Cs3Rb5S4 [Pm] by DFT-LDA (remark: doubtful: it includes the strain energy of another functional's geometry) -> enthalpy of formation -1.11 eV/atom
MgTaZn [P4/nmm, #129] by HSE06 hybrid DFT -> enthalpy of formation 0.03 eV/atom